We ran BEEF-vdW on ScBiS$_3$(100) (P2$_1$/m) (12.2 Å thick layer) and found that its IP is 6.84 eV.
When NaPoSe$_2$(110) (I4$_1$/amd) (8.4 Å thick layer) is calculated with HSE06, the IP is 4.68 eV.
We ran LDA on a sheet of CuTeSeCl (P21/c) (1 layer) and found that its IP is 5.33 eV.
We ran r2SCAN on a neutral Br vacancy defect in a sheet of RhPoBr (36 atoms per supercell) and found that its IP is 4.43 eV.
When the (100) surface of PbSnO3 (C2/m) (6.3 Å film) is calculated with MVS, the IP is 7.24 eV.
We ran r2SCAN on the (100) surface of MgCd2SSe2 (Cmc21) (6.3 Å film) and found that its IP is 6.40 eV.
When a (100)-oriented surface of silver(I) selenide (Ag$_2$Se) (Pnma) (10.5 Å thick layer) is calculated with PBEsol (remark: doubtful: the cells may differ in a second way, such as a distortion that only some of them made, so their differences needn't come from the stated change), the IP is 5.30 eV.
We ran HISS on a nanosheet of W$_3$Mo$_2$S$_5$Se$_5$ (Cm) (1 monolayer) (remark: doubtful) and found that its IP is 5.95 eV.
We ran r2SCAN on a (11$\bar{2}$0)-oriented surface of magnesium zirconium trioxide (MgZrO$_3$) (R$\bar{3}$) (5.3 Å thick layer) and found that its IP is 7.03 eV.
When the (010) surface of SiGe (P21/m) (3.9 Å film, hydrogen-capped) is calculated with r2SCAN, the IP is 5.14 eV.
We ran PBEsol on YBiV$_2$O$_8$(100) (I$\bar{4}$m2) (7.2 Å thick layer) and found that its IP is 7.23 eV.
When Ba$_2$Y$_2$O$_5$(010) (C2/m) (4.3 Å thick layer) is calculated with r2SCAN, the IP is 3.73 eV.
When KGdTe$_2$(11$\bar{2}$0) (R$\bar{3}$m) (8.9 Å thick layer) is calculated with PBEsol, the IP is 4.54 eV.
We ran HSE06 on the (110) surface of ScNbO4 (C2/m) (3.7 Å film) and found that its IP is 8.08 eV.
We ran TASK on BaScAuSe$_3$(010) (P2$_1$/m) (10.2 Å thick layer) and found that its IP is 5.03 eV.
We ran PBEsol on a sheet of HfSn2PtSe8 and found that its IP is 5.58 eV.
We ran SCAN on the (010) surface of CsH2N (P21/m) (10.4 Å film) and found that its IP is 3.06 eV.
We ran WC on a nanosheet of aluminium monotelluride (AlTe) and found that its IP is 5.08 eV.
When the (100) surface of CsTiSeS2 (P-1) (16.1 Å film) is calculated with AM05, the IP is 4.73 eV.
We ran r2SCAN on the (100) surface of NbVO5 (P4/nmm) (16.9 Å film) and found that its IP is 7.75 eV.
We ran N12-SX on InGa$_3$Al$_2$P$_6$(100) (C2) (17.6 Å thick layer) and found that its IP is 5.83 eV.
When ordered Si$_{0.5}$Ge$_{0.25}$Sn$_{0.25}$(010) (Fmm2) (d$_{slab}$ = 14.5 Å, hydrogen termination) is calculated with HSE06, the IP is 4.59 eV.
We ran PBEsol on a film with its surfaces parallel to the (001) planes of germanium oxide (GeO$_2$) (approximately 10 Å thick, with S on the outermost O sites) and found that its IP is 7.11 eV.
When the (100) surface of AlBiO4 (Cmmm) (6.5 Å film) is calculated with HISS+SOC, the IP is 8.74 eV.
When K$_2$PbSSe(010) (P2$_1$/m) (6.5 Å thick layer) is calculated with r2SCAN, the IP is 3.95 eV.
We ran r²SCAN+SOC on TiSnS$_3$Se(110) (Imm2) (10.1 Å thick layer) and found that its IP is 5.94 eV.
When EuFCl(100) (P4/nmm) (6.0 Å thick layer) is calculated with r2SCAN, the IP is 2.14 eV.
When Cs$_2$PoI$_6$(111) (Fm$\bar{3}$m) (6.8 Å thick layer) is calculated with r2SCAN, the IP is 6.15 eV.
When CsKAgSb(110) (Ama2) (12.8 Å thick layer) is calculated with r2SCAN, the IP is 2.69 eV.
When a (001)-oriented surface of lutetium vanadate (LuVO$_4$) (P2/c) (7.6 Å thick layer) is calculated with r²SCAN-L, the IP is 7.29 eV.
When the (010) surface of Ag2HgGeSSe3 (Cm) (16.6 Å film) is calculated with HISS, the IP is 6.74 eV.
When AgTlI$_2$(100) (I4/mcm) (4.1 Å thick layer) is calculated with r²SCAN+SOC, the IP is 5.70 eV.